Co (cobalt metal) in P63/mmc (relaxed [0001] tensile loading at a fixed hydrostatic pressure of 4 GPa, with the pressurized crystal as the stress and strain reference) was studied in DFT (r2SCAN), where its true tensile stress at 1% strain equals 3.59 GPa, its true tensile stress at 2.5% strain equals 8.51 GPa, its true tensile stress at 5% strain equals 16.2 GPa, its true tensile stress at 7.5% strain equals 22.2 GPa and its true tensile stress at 10% strain equals 27.1 GPa. Within DFT (PBEsol), GaAs (gallium monoarsenide) in F-43m (relaxed [100] tensile loading at a fixed hydrostatic pressure of 8 GPa, with the pressurized crystal as the stress and strain reference) (remark: past the first instability in r2SCAN) is found to have a true tensile stress at 25% strain of 21.4 GPa. Within RPBE, an ordered substitutional alloy with Bi occupying 1/16 of the Mo sites in Mo (molybdenum) in Im-3m (neutral Mo15Bi supercell, space group Pm-3m, uniaxial tension along [100], transverse stresses relaxed) is found to have a true tensile stress at 15% strain of 18.5 GPa and a true tensile stress at 17.5% strain of 16.7 GPa. Within DFT (r2SCAN), TiB2 (titanium diboride) in P6/mmm (AlB2-type crystal, [0001] tensile test, cell otherwise free to relax) (remark: past the first instability in r2SCAN) is found to have a true tensile stress at 27.5% strain of 62.2 GPa, a true tensile stress at 30% strain of 63.2 GPa, a true tensile stress at 32.5% strain of 63.6 GPa, a true tensile stress at 35% strain of 63.3 GPa, a true tensile stress at 37.5% strain of 62.5 GPa and a true tensile stress at 40% strain of 61.3 GPa. ZrN (zirconium(III) nitride) in Fm-3m (relaxed [111] tensile loading at a fixed hydrostatic pressure of −2 GPa, stress and strain measured from equilibrium at that pressure) was studied in DFT (r2SCAN) (remark: past the first instability in r2SCAN), where its true tensile stress at 35% strain equals 86.9 GPa, its true tensile stress at 37.5% strain equals 89.2 GPa, its true tensile stress at 40% strain equals 90.4 GPa, its true tensile stress at 42.5% strain equals 91.1 GPa, its true tensile stress at 45% strain equals 90.7 GPa and its true tensile stress at 47.5% strain equals 89.3 GPa. Within RPBE, BAs in F-43m (under a constant hydrostatic pressure of 4 GPa, in tension along [100], other stresses relaxed, stress and strain counted from the hydrostatic state) is found to have a true tensile stress at 30% strain of 51.0 GPa, a true tensile stress at 32.5% strain of 51.1 GPa, a true tensile stress at 35% strain of 50.2 GPa and a true tensile stress at 37.5% strain of 48.5 GPa. Within DFT (r2SCAN), an ordered alloy with Cd on 1 of 16 Ru sites in Ru in P63/mmc (neutral Ru15Cd cell of symmetry P-6m2, in tension along [0001], other stresses relaxed) (remark: run without spin, though a magnetic state lies lower at the highest stress) is found to have a true tensile stress at 15% strain of 30.0 GPa and a true tensile stress at 17.5% strain of 29.3 GPa. Within RPBE, CaO (burnt lime) in Fm-3m (under [110] uniaxial tensile stress) (remark: past the first instability in r2SCAN) is found to have a true tensile stress at 32.5% strain of 18.5 GPa and a true tensile stress at 35% strain of 18.1 GPa. ZrB2 (zirconium boride) in P6/mmm (AlB2-type crystal, [2-1-10] tensile test, cell otherwise free to relax) was studied in DFT (r2SCAN) (remark: past the first instability in r2SCAN), where its true tensile stress at 12.5% strain equals 46.5 GPa, its true tensile stress at 15% strain equals 51.5 GPa, its true tensile stress at 17.5% strain equals 55.1 GPa, its true tensile stress at 20% strain equals 57.7 GPa, its true tensile stress at 22.5% strain equals 59.1 GPa and its true tensile stress at 25% strain equals 59.7 GPa. NbC (columbium carbide) in Fm-3m (under [110] uniaxial tensile stress) was studied in RPBE (remark: past the first instability in r2SCAN), where its true tensile stress at 40% strain equals 54.5 GPa, its true tensile stress at 42.5% strain equals 53.9 GPa and its true tensile stress at 45% strain equals 53.0 GPa. Within DFT (r2SCAN), TiO2 (titanium(IV) oxide) in I41/amd (anatase, tension in the [001] direction, remaining stresses allowed to relax) (remark: past the first instability in r2SCAN) is found to have a true tensile stress at 17.5% strain of 16.6 GPa, a true tensile stress at 20% strain of 17.6 GPa, a true tensile stress at 22.5% strain of 17.8 GPa and a true tensile stress at 25% strain of 17.3 GPa. Within RPBE, an ordered substitutional alloy with Bi occupying 1/16 of the Ge sites in Ge (germanium) in Fd-3m (charge-neutral Ge15Bi cell with F-43m symmetry, under [111] uniaxial tensile stress, remaining stresses zero) is found to have a true tensile stress at 1% strain of 0.63 GPa, a true tensile stress at 2.5% strain of 1.82 GPa, a true tensile stress at 5% strain of 3.75 GPa, a true tensile stress at 7.5% strain of 5.45 GPa, a true tensile stress at 10% strain of 6.86 GPa and a true tensile stress at 12.5% strain of 7.96 GPa. ZrSi2 (zirconium disilicide) in Cmcm (C49-type, c < a < b, uniaxial tensile stress along [100], other stress components zero) was studied in RPBE, where its true tensile stress at 1% strain equals 1.77 GPa, its true tensile stress at 2.5% strain equals 4.29 GPa, its true tensile stress at 5% strain equals 8.23 GPa and its true tensile stress at 7.5% strain equals 11.7 GPa. Within DFT (PBEsol), Hf (hafnium metal) in P63/mmc (under [10-10] uniaxial tensile stress) is found to have a true tensile stress at 1% strain of 1.49 GPa, a true tensile stress at 2.5% strain of 3.54 GPa and a true tensile stress at 5% strain of 6.46 GPa. Within RPBE, MgF2 in P42/mnm (rutile-type structure, in tension along [001], other stresses relaxed) (remark: past the first instability in r2SCAN) is found to have a true tensile stress at 35% strain of 17.4 GPa and a true tensile stress at 37.5% strain of 17.1 GPa. Within DFT (r2SCAN), an ordered substitutional alloy with Be occupying 1/8 of the In sites in InP (indium monophosphide) in F-43m (charge-neutral In7BeP8 cell with F-43m symmetry, under [111] uniaxial tensile stress, remaining stresses zero) is found to have a true tensile stress at 20.6% strain of 10.8 GPa, a true tensile stress at 21.2% strain of 10.3 GPa and a true tensile stress at 22.5% strain of 8.77 GPa.